First-principles data

Compound; Symmetry; Case; Method; Remark; Result
ullmannite-type PdSbS; P2₁3; (1 0 0)-oriented surface, sites: 1; RPA, on RPBE's structures; -; "adsorption energy of C in the RPA 3.50 eV; adsorption energy of CH3 in the RPA 0.54 eV; adsorption energy of C less that of CH3 in the RPA 2.96 eV"
ZnTeO₄; P2₁/c; -; r2SCAN; -; calculated least direct gap 1.39 eV
LaScSe3; Pnma; -; HSE06+D3; -; magnetic moment 0.0 μB per atom
C49 hafnium disilicide; Cmcm; substrate: Si(001); r2SCAN; -; "strain at the best simple match to Si(001) 5.7 %; smallest cell that fits Si(001) within 2% 119 Å²"
TiFeBe₂; Fm3̄m; -; r2SCAN; -; "largest atomic moment 2.35 μB; magnetisation 0.00 T; size of the spin polarisation at Fermi level 0.00 %; lead of parallel spins over the best other order -37 meV per magnetic atom"
Ba₂CdTe₃; Pnma; (1 0 1)-oriented surface; r2SCAN+rVV10; -; surface energy 0.5 J/m²
Ni₂Ga₃; P3̄m1; -; r2SCAN; -; "elongation of the equilibrium shape 1.13; flatness of the equilibrium shape 1; share of the equilibrium shape on its main form of face 48 %; mean surface energy of the equilibrium shape 1.43 J/m²; formation energy of a 5 nm particle -0.268 eV per atom; sphericity of the equilibrium shape 0.92"
Sc4CoRu3; I4/mmm; (105) surface; r2SCAN; -; work function 3.4 eV
Ba7Ti6O19; C2/m; -; r2SCAN; -; formation energy -3.3 eV per atom
double perovskite strontium nickel molybdate; I4/m; -; r2SCAN+U; -; "density 5.80 g/cm³; energy above competing phases -21 meV/atom"
Hf2TiO6; P42/mnm; -; G₀W₀@r2SCAN (with r2SCAN's spin-orbit coupling added); -; calculated excess of the least direct gap over the band gap by G0W0 with spin-orbit coupling 0.02 eV
CrNi₆Zn; P4/mmm; -; r2SCAN; -; volume 11 Å³ per atom
Tl9NdTe6; I4/m; -; HSE06; 4f levels left out; calculated least direct gap 1.07 eV
Ag4In3Al(SeO4)8; C2/m; -; r2SCANh; -; formation energy -1.0 eV per atom
Zr₃N₂; R3̄m; (011̄5)-oriented surface; RPBE; -; adsorption energy of H by RPBE -1.259 eV
Ta₃O₆N; Cm; -; r2SCAN; -; "density 7.89 g/cm³; energy above competing phases 9 meV/atom; cohesive energy 7.38 eV/atom"
Hg3In2Se6; R3; -; r2SCAN+rVV10; -; "density 6.82 g/cm³; energy above competing phases 22 meV/atom; cohesive energy 2.58 eV/atom"
Bi2NiO6; P42/mnm; -; r2SCAN+U, without spin-orbit coupling, averaged at 300 K, over all directions; -; mean hole mass 8.14 mₑ
LuHfIr₂; P4/mmm; -; r2SCAN, from the Fermi surface; -; mean plasma frequency 4.89 eV
Al3BC; P63/mmc; -; r2SCAN; -; "shear modulus 141 GPa; Young's modulus 324 GPa"
Ti₂V₃C₄; C2/m; -; LDA; -; bulk modulus 254 GPa
RhZr₂₃N₁₂; Pmm2; NM calculation; r2SCAN; -; formation energy -1.3 eV per atom
ScZr₄N₆; C2/m; -; r2SCAN; -; formation energy -1.9 eV per atom
PbMn24Si7O32F16; Cm; -; r2SCAN+U; -; "density 4.30 g/cm³; energy above competing phases 41 meV/atom"
HfAs; Cmcm; -; r2SCAN; -; formation energy -1.1 eV per atom
TiFePt₂; P4/mmm; -; r2SCAN; -; "largest atomic moment 2.86 μB; magnetisation 0.40 T; size of the spin polarisation at Fermi level 53 %; lead of parallel spins over the best other order 85 meV per magnetic atom"
Ti₈N₅; R3̄m; -; r2SCAN; -; "shear modulus 99 GPa; Young's modulus 258 GPa"
CaPtF6; R-3; -; r2SCAN+rVV10; -; calculated band gap 3.2 eV
AgAlP2Se6; C2; -; r2SCAN+D4; -; "density 4.70 g/cm³; energy above competing phases -40 meV/atom"
ScTa₂S₆; C2/m; -; r2SCAN+D4; -; "density 5.28 g/cm³; energy above competing phases 20 meV/atom; states at Fermi level 0.36 per eV per atom"
LaNiCuSn2; P4/nmm; (111) surface, no spin; r2SCAN; -; surface energy 1.1 J/m²
GdCd₅; Cmmm; (0 1 0)-oriented surface; r2SCAN; -; "adsorption energy of H by r2SCAN 0.11 eV; adsorption energy of N by r2SCAN 0.00 eV; adsorption energy of H less that of N by r2SCAN 0.11 eV"